First-principles data

Within PBEsol ΔSCF on r²SCAN+rVV10 geometries, a surface Ru atom (bonded to 9 Ru, and to C of the adsorbate; 0.2 Å above the adsorbate-free surface's top heavy atom; one of 2 alike) beside the adsorbed product of the step W(CO)6 → W(CO)5* + CO* on bare Ru(0001) slab (surface coverage 0.99 nm⁻²) (remark: its lab check passed, but had no case like this; the product may have lower forms) is found to have an EB(Ru 3d5/2) (EF = 0, calibrated to one experimental line) of 279.70 eV and a ΔBE(Ru 3d5/2) vs. the substrate peak of -0.29 eV.